Calculated properties

Calculations on the reaction F* + Hf(NMe2)4 → NMe2* + HfF(NMe2)3 (Hf(NMe2)4 = tetrakis(dimethylamido)hafnium) on F-terminated amorphous HfO2 (6.7 F nm⁻²) (1.19 nm² periodic slab model) with optB88-vdW//r2SCAN+rVV10 (remark: not checked against measurements; one patch of a glass that a learned potential made; the slab has a lower form) yield a final-state energy with products adsorbed, relative to reactants at infinite separation of -2.35 eV, a reaction energy from the separated reactants to the separated products of -0.25 eV and a desorption energy E_des of the gas-phase product of 2.10 eV.